Na3VO4·3H2O (R3), at a temperature of 300 K
functional: r2SCAN
frequency ω at which the normalized cumulative κ_L of 100 nm grains reaches 50%: 72 cm^-1
frequency ω at which the normalized cumulative κ_L of 100 nm grains reaches 90%: 185 cm^-1

Ca2PdNbO6 (P21/m), at a temperature of 600 K
functional: r2SCAN
phonon frequency below which 50% of the heat is carried: 76 cm^-1
phonon frequency below which 90% of the heat is carried: 291 cm^-1

Ba2MgAsP (Cmc21)
functional: r2SCAN and r2SCAN+rVV10
remark: signs depend on the cell's orientation
ionic contribution to the electro-optic coefficient r33: -2.75 pm/V
ionic contribution to the electro-optic coefficient r23: 1.53 pm/V
ionic contribution to the electro-optic coefficient r42: 1.55 pm/V
ionic contribution to the electro-optic coefficient r13: 0.80 pm/V
ionic contribution to the electro-optic coefficient r51: 0.45 pm/V

NbO (niobium(II) oxide) (Pm-3m)
functional: r2SCAN
plasma energy ħω_p: 5.4 eV
RMS Fermi speed: 0.63 ×10⁶ m/s
density of states at the Fermi level for both spins: 0.34 per eV per atom
electron–phonon coupling constant λ: 0.52
transport electron-phonon coupling constant: 0.56
λ_tr-weighted median phonon energy: 22 meV